Calculated properties

r2SCAN+U predicts that NiO4Pt (space group Cmmm) (for T = 300 K) has a median free path (heat carriers) of 87 nm, a median speed (heat carriers) of 3.3 km/s and a median lifetime (heat carriers) of 25 ps. r2SCAN+rVV10 predicts that CsGdS2 (space group P63/mmc) (at 300 K) has a median free path (heat carriers) of 26 nm, a median speed (heat carriers) of 2.0 km/s and a median lifetime (heat carriers) of 14 ps. r²SCAN gives Ta3B4 (space group Immm) (at 300 K) a median free path (heat carriers) of 150 nm, a median speed (heat carriers) of 3.0 km/s and a median lifetime (heat carriers) of 51 ps. r2SCAN+U gives MnO5Zn4 (space group P3m1) (for T = 300 K) a median free path (heat carriers) of 60 nm, a median speed (heat carriers) of 2.5 km/s and a median lifetime (heat carriers) of 25 ps. r²SCAN gives beta-HfMo2O8 (space group C2/c) (at 600 K) a median free path (heat carriers) of 2.5 nm, a median speed (heat carriers) of 2.5 km/s and a median lifetime (heat carriers) of 1.1 ps. r²SCAN gives Ir2S3 (space group Pbcn) (at 600 K) a median free path (heat carriers) of 54 nm, a median speed (heat carriers) of 2.9 km/s and a median lifetime (heat carriers) of 20 ps. r²SCAN gives ordered RuSb1.5P0.5 (space group Pm) (for T = 300 K) a median free path (heat carriers) of 62 nm, a median speed (heat carriers) of 2.6 km/s and a median lifetime (heat carriers) of 22 ps. r2SCAN+U+rVV10 gives CoMn2O6 (space group C2/m) (for T = 300 K) a median free path (heat carriers) of 93 nm, a median speed (heat carriers) of 5.2 km/s and a median lifetime (heat carriers) of 17 ps. r²SCAN predicts that InMgO4Rh (space group P4_122) (for T = 300 K) has a median free path (heat carriers) of 170 nm, a median speed (heat carriers) of 3.3 km/s and a median lifetime (heat carriers) of 53 ps. r2SCAN+rVV10 gives RbNdTe2 (space group R-3m) (at 300 K) a median free path (heat carriers) of 16 nm, a median speed (heat carriers) of 1.5 km/s and a median lifetime (heat carriers) of 10 ps. r2SCAN+rVV10 gives Br2Ca3Cu2O4 (space group I4/mmm) (for T = 600 K) a median free path (heat carriers) of 2.9 nm, a median speed (heat carriers) of 2.7 km/s and a median lifetime (heat carriers) of 1.3 ps. r²SCAN predicts that beta-lanthanum disulfide (for T = 300 K) has a median free path (heat carriers) of 22 nm, a median speed (heat carriers) of 2.6 km/s and a median lifetime (heat carriers) of 8.7 ps. r²SCAN gives Cu2O3Zn (space group Pmmn) (for T = 300 K) a median free path (heat carriers) of 30 nm, a median speed (heat carriers) of 2.7 km/s and a median lifetime (heat carriers) of 12 ps. r²SCAN gives Yb2O2S (ytterbium oxysulfide) (space group P-3m1) (for T = 300 K) a median free path (heat carriers) of 68 nm, a median speed (heat carriers) of 2.3 km/s and a median lifetime (heat carriers) of 29 ps. r2SCAN+rVV10 gives BaGeSe2 (space group Pmc2_1) (for T = 300 K) a median free path (heat carriers) of 18 nm, a median speed (heat carriers) of 1.8 km/s and a median lifetime (heat carriers) of 9.5 ps. r²SCAN gives N2Nd4Se3 (space group C2/c) (for T = 600 K) a median free path (heat carriers) of 8.9 nm, a median speed (heat carriers) of 2.2 km/s and a median lifetime (heat carriers) of 3.7 ps. r²SCAN predicts that NaInO2 (sodium indate) (space group R-3m) (for T = 600 K) has a median free path (heat carriers) of 12 nm, a median speed (heat carriers) of 3.3 km/s and a median lifetime (heat carriers) of 3.4 ps. r²SCAN gives La2OS2 (space group Pnma) (at 300 K) a median free path (heat carriers) of 29 nm, a median speed (heat carriers) of 2.2 km/s and a median lifetime (heat carriers) of 13 ps. r2SCAN+rVV10 predicts that Sb2S3 (antimony trisulfide) (space group C2/m) (for T = 300 K) has a median free path (heat carriers) of 17 nm, a median speed (heat carriers) of 1.9 km/s and a median lifetime (heat carriers) of 7.3 ps. r2SCAN+rVV10 predicts that Cs2Ni3S4 (space group P63/mmc) (at 300 K) has a median free path (heat carriers) of 26 nm, a median speed (heat carriers) of 2.1 km/s and a median lifetime (heat carriers) of 11 ps. r²SCAN gives CoNa3O2 (space group P4_2/mnm) (for T = 300 K) a median free path (heat carriers) of 12 nm, a median speed (heat carriers) of 2.3 km/s and a median lifetime (heat carriers) of 4.2 ps. r²SCAN gives ZnGeN2 (space group P21/c) (at 600 K) a median free path (heat carriers) of 160 nm, a median speed (heat carriers) of 3.5 km/s and a median lifetime (heat carriers) of 36 ps. r²SCAN gives Ca3GeO (space group Pnma) (at 600 K) a median free path (heat carriers) of 1.5 nm, a median speed (heat carriers) of 2.1 km/s and a median lifetime (heat carriers) of 0.71 ps. r²SCAN gives As2BaMg2O8 (space group R-3) (for T = 300 K) a median free path (heat carriers) of 11 nm, a median speed (heat carriers) of 2.6 km/s and a median lifetime (heat carriers) of 3.7 ps. r²SCAN gives BeS2Zn (space group Cm) (for T = 600 K) a median free path (heat carriers) of 81 nm, a median speed (heat carriers) of 3.4 km/s and a median lifetime (heat carriers) of 21 ps. r2SCAN+rVV10 predicts that CdCl2-type cadmium bromide (for T = 300 K) has a median free path (heat carriers) of 16 nm, a median speed (heat carriers) of 1.6 km/s and a median lifetime (heat carriers) of 8.8 ps. r2SCAN+rVV10 predicts that W3MoSe6S2 (space group P3m1) (at 600 K) has a median free path (heat carriers) of 94 nm, a median speed (heat carriers) of 2.7 km/s and a median lifetime (heat carriers) of 28 ps. r²SCAN predicts that SrCa3Ge2 (space group Pmc21) (at 300 K) has a median free path (heat carriers) of 14 nm, a median speed (heat carriers) of 2.3 km/s and a median lifetime (heat carriers) of 5.6 ps. r²SCAN gives Na2Pd3O4 (space group Immm) (at 600 K) a median free path (heat carriers) of 18 nm, a median speed (heat carriers) of 3.0 km/s and a median lifetime (heat carriers) of 5.6 ps. r2SCAN+rVV10 predicts that BiTeCl (bismuth tellurochloride) (space group P6_3mc) (for T = 300 K) has a median free path (heat carriers) of 25 nm, a median speed (heat carriers) of 1.4 km/s and a median lifetime (heat carriers) of 18 ps. r2SCAN+U predicts that B2MgMn2O6 (space group R-3) (for T = 300 K) has a median free path (heat carriers) of 21 nm, a median speed (heat carriers) of 4.3 km/s and a median lifetime (heat carriers) of 4.6 ps. r2SCAN+U gives B4BiMn3O12 (space group C2) (for T = 600 K) a median free path (heat carriers) of 4.7 nm, a median speed (heat carriers) of 2.6 km/s and a median lifetime (heat carriers) of 2.5 ps.